Computed values

amorphous multicomponent oxide with In, Ga and Zn cations in a mole ratio of 1:1:2, Zn atom (bonded to 5 O; 2.57 Å from the defect) at interstitial H (charge +1; as a hydroxyl; nearest metals Zn at 2.3 Å, Zn at 2.6 Å, Zn at 2.6 Å, In at 2.7 Å and In at 2.8 Å) by r2SCAN (remark: such values missed their lab check; a learned potential made the glass) -> zinc-67 quadrupolar coupling C_Q -11.5 MHz, asymmetry parameter η of the electric field gradient tensor 0.74
amorphous InGaZnO4 of low density (5.24 g/cm³), Zn atom (bonded to 3 O and 1 H; to 4 O without the defect; 1.71 Å from the defect) at interstitial H (charge -1; as H on metal; nearest metals Zn at 1.6 Å, Zn at 1.7 Å, In at 3.3 Å, Zn at 3.4 Å and Zn at 3.4 Å) by HSE06 on r²SCAN geometries (remark: such values missed their lab check; a learned potential made the glass; usually not the lowest form at this charge) -> zinc-67 quadrupolar coupling C_Q -14.7 MHz
amorphous In-Ga-Zn oxide (In:Ga:Zn = 1:3:6), Zn atom (bonded to 4 O; 3.30 Å from the defect) at an O vacancy (charge 0; the missing O was bonded to 1 Ga and 3 Zn; nearest metals Zn at 1.4 Å, Zn at 1.6 Å, Zn at 2.0 Å, Ga at 2.5 Å and Zn at 2.9 Å) by r2SCAN (remark: such values missed their lab check; a learned potential made the glass) -> zinc-67 quadrupolar coupling C_Q 18.2 MHz, asymmetry parameter η of the electric field gradient tensor 0.67